DFT results

With r²SCAN on r²SCAN+rVV10 geometries, we obtain for a surface Ru atom (bonded to 6 Al and 4 Ru, and to Cl and Mo of the adsorbate; 0.1 Å above the adsorbate-free surface's top heavy atom) beside reacted MoCl5 (split into Cl4Mo (on Al and Ru) and Cl (on Al and Ru)) on RuAl(110) (clean surface) (adsorbed at an areal density of 1.00/nm²) (remark: other products may be lower) a Bader charge of Ru (ground state) of -1.57 e and a Bader charge of Ru (with the core hole, counting its charge) of -1.43 e. Calculations on a surface Ru atom (bonded to 9 Ru, and to Mo of the adsorbate; level with the adsorbate-free surface's top heavy atom) beside the adsorbed product of the step MoCl4* → MoCl3* + Cl* (earlier: MoCl5 dissociates at its bond to Cl) on adsorbate-free Ru (0001) facet (adsorbed at an areal density of 0.99/nm²) with r²SCAN on r²SCAN+rVV10 geometries (remark: the product may have lower forms) yield a Bader charge of Ru (ground state) of -0.09 e and a Bader charge of Ru (with the core hole, counting its charge) of -0.40 e.